Computed values

compound  symmetry  case  theory  remark  maximum zone-center phonon frequency (no LO-TO splitting) [cm⁻¹]
La3 Sb4 Sc4 Y1  I4mm, No. 107  +3.6% shear deformation between [001] and [100]  r2SCAN  without LO-TO splitting  238
B3 In1 N3 P1  R3m, No. 160  -  PET-OMat-S (machine-learned potential)  without LO-TO splitting  1217
S4 Se2 Ti1 V2  P-3m1, No. 164  -  rVV10  without LO-TO splitting  382
AlPS4  P222  -  r²SCAN+D3(BJ)  without LO-TO splitting  601
Hg1 S2 Sn1  P3m1, No. 156  -  MACE-MPA-0 (machine-learned potential)  doubtful: it relaxed to a cell whose proportions differ from the given one's by over 8%; without LO-TO splitting  334
β-WB  Cmcm, No. 63  -  r2SCAN  without LO-TO splitting  671
MnAu5  P-62m  +2.25% shear strain between [0001] and [1-100]  PET-OMat-S (machine-learned potential)  without LO-TO splitting  157
As1 Li1 Sn1  R-3m, No. 166  -  SOGGA  without LO-TO splitting  338